DFT results

## bare W(110), surface W atom (bonded to 10 W, and to 2 C of the adsorbate; 0.2 Å above the adsorbate-free surface's top heavy atom; one of 2 alike) beside intact adsorbed Mo(CO)6, coverage 0.88 per nm²
r2SCAN+rVV10 results
remark: at best metastable, as a reacted form is lower
shortest bond length W-W: 2.72 Å
longest bond length W-W: 3.25 Å
shortest bond length W-C (to the adsorbate): 2.35 Å
longest bond length W-C (to the adsorbate): 2.36 Å